{"compound": "Hf2CSn", "space_group": "R-3m", "system": "Zr substituting for Hf, 1 in 14", "method": "hybrid DFT (HSE06)", "DOS near EF (about ±0.4 eV) [states/eV per atom]": 0.378}
{"compound": "Mg7In", "space_group": "Fm-3m", "system": "neutral Mg vacancy (next to 12 Mg), 64-atom cell", "method": "hybrid DFT (HSE06)", "DOS near EF (about ±0.4 eV) [states/eV per atom]": 0.374}
{"compound": "Mo2IrPt5", "space_group": "Amm2", "method": "DFT (LDA)", "DOS near EF (about ±0.4 eV) [states/eV per atom]": 0.926}
{"compound": "ScPdAuAg", "space_group": "I-4m2", "system": "neutral Au-on-Sc antisite, 32-atom cell", "method": "DFT (r2SCAN)", "DOS near EF (about ±0.4 eV) [states/eV per atom]": 0.406}
{"compound": "Ti5Ru4Zn", "space_group": "P4/mmm", "system": "neutral Ru vacancy (site 2 of 2), 40-atom cell", "method": "OFR2", "DOS near EF (about ±0.4 eV) [states/eV per atom]": 0.473}
{"compound": "Pt8AgPd3Ge4", "space_group": "Cm", "method": "DFT (PBEsol)", "DOS near EF (about ±0.4 eV) [states/eV per atom]": 0.336, "mixing energy relative to Pt2PdGe and Pt2AgGe in the C2/m structure [meV per atom]": 1.360}
{"compound": "Nb2Pd4InGa", "space_group": "Pmmm", "method": "AM05", "DOS near EF (about ±0.4 eV) [states/eV per atom]": 0.660}
{"compound": "AuGeAs2", "space_group": "No. 122", "system": "Ag at the Au position (Ag_Au), substitution level 1/8", "method": "MS-B86bl", "DOS near EF (about ±0.4 eV) [states/eV per atom]": 0.408}
{"compound": "W2MoAl", "space_group": "P42/mmc", "system": "Zn substituting for Al, 1 in 8", "method": "DFT (PBEsol)", "DOS near EF (about ±0.4 eV) [states/eV per atom]": 0.387}
{"compound": "β-tungsten", "system": "La at a substitutional site (La_W) (12-fold site), 12.5% La-doped", "method": "DFT (PBEsol)", "DOS near EF (about ±0.4 eV) [states/eV per atom]": 0.954}
{"compound": "LaOs2B2", "space_group": "No. 70", "system": "Ga at the B position (Ga_B), substitution level 1/12", "method": "DFT (r2SCAN)", "DOS near EF (about ±0.4 eV) [states/eV per atom]": 0.428}
{"compound": "Cu2GeSeTe2", "space_group": "Cm", "method": "DFT (PBEsol)", "DOS near EF (about ±0.4 eV) [states/eV per atom]": 0.314}
{"compound": "CaNi2O5", "space_group": "No. 59", "method": "DFT (PBEsol)", "DOS near EF (about ±0.4 eV) [states/eV per atom]": 0.535, "near-EF spin polarization [%]": -18.24, "largest single-site spin moment (m_max) [μ_B]": 0.494}
{"compound": "Ti2GaC MAX phase", "space_group": "No. 194", "system": "N at the C position (N_C), substitution level 1/8", "method": "vdW-DF-cx", "DOS near EF (about ±0.4 eV) [states/eV per atom]": 0.376}
{"compound": "rock-salt tantalum carbide", "space_group": "No. 225", "system": "Y at the Ta position (Y_Ta), substitution level 1/16", "method": "DFT (LDA)", "DOS near EF (about ±0.4 eV) [states/eV per atom]": 0.327}
{"compound": "Ta3TiVC5", "space_group": "No. 160", "method": "TM", "DOS near EF (about ±0.4 eV) [states/eV per atom]": 0.353}
{"compound": "Y7In2Se3", "space_group": "No. 12", "method": "DFT (PBEsol)", "DOS near EF (about ±0.4 eV) [states/eV per atom]": 0.859}
{"compound": "ScHf2Al9", "space_group": "P4/mmm", "system": "Pb substituting for Al (site 4 of 4), 1 in 36", "method": "hybrid DFT (HSE06)", "DOS near EF (about ±0.4 eV) [states/eV per atom]": 0.333}
{"compound": "Pd3Ni3Sn2", "space_group": "Pmmm", "method": "DFT (PBEsol)", "DOS near EF (about ±0.4 eV) [states/eV per atom]": 0.720}
{"compound": "Ca2Mg3La", "space_group": "No. 123", "system": "Sr at the La position (Sr_La), substitution level 1/4", "method": "DFT (LDA)", "DOS near EF (about ±0.4 eV) [states/eV per atom]": 0.924}
{"compound": "Al8Ge", "space_group": "No. 139", "system": "Zn at the Al position (Zn_Al) (next to 11 Al and 1 Ge), substitution level 1/24", "method": "DFT (r2SCAN)", "DOS near EF (about ±0.4 eV) [states/eV per atom]": 0.405}
{"compound": "NiAs-type SnCu", "space_group": "No. 194", "system": "As at the Cu position (As_Cu), 6.25% As-doped", "method": "DFT (PBEsol)", "DOS near EF (about ±0.4 eV) [states/eV per atom]": 0.355}
{"compound": "V7Ge", "space_group": "No. 200", "system": "In at the Ge position (In_Ge), substitution level 1/4", "method": "MS0", "DOS near EF (about ±0.4 eV) [states/eV per atom]": 1.067}
{"compound": "ScRh4Ga3", "space_group": "No. 166", "system": "neutral vacancy on the Sc sublattice (V_Sc), calculated in a cell of 32 atoms", "method": "DFT (r2SCAN)", "DOS near EF (about ±0.4 eV) [states/eV per atom]": 0.213}
{"compound": "Pd2CuAl", "space_group": "I4/mmm", "system": "Fe substituting for Pd, 25% Fe", "method": "hybrid DFT (HSE06)", "DOS near EF (about ±0.4 eV) [states/eV per atom]": 0.257, "near-EF spin polarization [%]": 0.89, "total spin magnetic moment of the cell [μ_B]": 2.82, "largest single-site spin moment (m_max) [μ_B]": 3.092}
{"compound": "HfTi2NbN4", "space_group": "No. 99", "system": "neutral vacancy on the Ti sublattice (V_Ti) (site 1 of 2), calculated in a cell of 32 atoms", "method": "rev-vdW-DF2", "DOS near EF (about ±0.4 eV) [states/eV per atom]": 0.390}
{"compound": "LaY4In5", "space_group": "No. 123", "method": "DFT (PBEsol)", "DOS near EF (about ±0.4 eV) [states/eV per atom]": 0.600}
{"compound": "Nb2Pt3S8Se2", "space_group": "No. 164", "system": "neutral vacancy on the Se sublattice (V_Se), calculated in a cell of 45 atoms", "method": "rVV10", "remark": "doubtful: the cells may differ in a second way, such as a distortion that only some of them made, so their differences needn't come from the stated change", "DOS near EF (about ±0.4 eV) [states/eV per atom]": 0.352}
{"compound": "Ti3PtC2", "space_group": "No. 194", "method": "DFT (PBEsol)", "DOS near EF (about ±0.4 eV) [states/eV per atom]": 0.542}
{"compound": "Co35Sb", "space_group": "P-6m2", "method": "DFT (PBEsol)", "DOS near EF (about ±0.4 eV) [states/eV per atom]": 0.981, "near-EF spin polarization [%]": -45.00, "largest single-site spin moment (m_max) [μ_B]": 1.673}
{"compound": "Zr2Pd9Ge", "space_group": "P4/mmm", "system": "Ti substituting for Zr, 1 in 4", "method": "DFT (PBEsol)", "DOS near EF (about ±0.4 eV) [states/eV per atom]": 0.249}
{"compound": "Y7Au2Te2", "space_group": "No. 44", "method": "SCAN+rVV10", "DOS near EF (about ±0.4 eV) [states/eV per atom]": 0.839}